Computed values

We ran r2SCAN+U on Na3NiGa2O6 (C2/m) and found that its splitting between the top valence band and the next same-spin band is 0.76 eV. When K2MnInCl6 (P-1) is calculated with r2SCAN+U+rVV10, the splitting between the top valence band and the next same-spin band is 0.25 eV. We ran r2SCAN+U on cubic TlUF6 (Fm-3m) and found that its splitting between the top valence band and the next same-spin band is 0.86 eV and its energy offset to the valence-band maximum of the other spin channel is 0.76 eV. We ran DFT (r2SCAN) on trigonal RbOsTeO6 (P312) and found that its splitting between the top valence band and the next same-spin band is 0.12 eV.